Computed values

PBEsol on rescaled r2SCAN geometries predicts that diffusion of interstitial He in tetragonal titanium trialuminide (I4/mmm) (remark: not checked against measurements) has a migration barrier for diffusion within the (001) plane (without zero-point energy) of 0.76 eV and a migration barrier for diffusion within the (001) plane (with zero-point energy from r2SCAN) of 0.72 eV. PBEsol on rescaled r2SCAN geometries gives diffusion of interstitial N in tetragonal niobium trialuminide (I4/mmm) (remark: not checked against measurements) a migration barrier for diffusion within the (001) plane (without zero-point energy) of 1.31 eV and a migration barrier for diffusion within the (001) plane (with zero-point energy from r2SCAN) of 1.30 eV. RPBE on rescaled r2SCAN geometries gives diffusion of interstitial Cl in hexagonal palladium silicide (P-62m) (pathway passes through substitutional Cl on the Pd site, with the Pd atom kicked out) (remark: not checked against measurements; the whole cell distorts at a saddle, so it may depend much on the cell's size; the small cell strains the saddle, raising its energy; the barrier within one plane is at rougher settings; one hop wasn't confirmed by a DFT saddle, so a barrier may be higher; a lower path may have been missed) a migration barrier for diffusion within the (001) plane (without zero-point energy) of 1.87 eV and a migration barrier for diffusion within the (001) plane (with zero-point energy from r2SCAN) of 1.87 eV. r2SCAN gives diffusion of interstitial O in tetragonal N3 Nb4 (I4/mmm) (host N pushed off its site and replaced by O in the relaxed initial state) (remark: not checked against measurements; the lowest interstitial has a host atom off its site, which may take a high barrier to reach; in the undisturbed crystal it would dissolve less, bind to vacancies more strongly and perhaps move faster; a lower path may have been missed; reaching this path from the most stable site may cost more) a migration barrier for diffusion within the (001) plane (without zero-point energy) of 3.35 eV and a migration barrier for diffusion within the (001) plane (with zero-point energy) of 3.34 eV. r2SCAN predicts that diffusion of interstitial Cl in hexagonal Al1 C1 Ti2 (P63/mmc) (remark: not checked against measurements; a lower path may have been missed) has a migration barrier for diffusion within the (001) plane (without zero-point energy) of 1.12 eV and a migration barrier for diffusion within the (001) plane (with zero-point energy) of 1.10 eV. RPBE on rescaled r2SCAN geometries gives diffusion of interstitial N in trigonal Al3 Ni2 (P-3m1) (remark: not checked against measurements; the lowest interstitial has a host atom off its site, which may take a high barrier to reach; in the undisturbed crystal it would dissolve less, bind to vacancies more strongly and perhaps move faster; the barrier within one plane is at rougher settings; one hop wasn't confirmed by a DFT saddle, so a barrier may be higher; reaching this path from the most stable site may cost more) a migration barrier for diffusion within the (001) plane (without zero-point energy) of 0.60 eV and a migration barrier for diffusion within the (001) plane (with zero-point energy from r2SCAN) of 0.58 eV.